DFT (r2SCAN) gives YBiMo2N6 [C2/c] an average volume per atom of 15.5 Å³/atom.
rev-vdW-DF2 predicts that Sb6TeO12 [R-3] has an average volume per atom of 15.8 Å³/atom.
DFT (PBEsol) predicts that YGaSe2 [R-3m] has an average volume per atom of 25.0 Å³/atom.
r²SCAN+SOC gives Nb2WMo3 [Cmmm] an average volume per atom of 16.4 Å³/atom.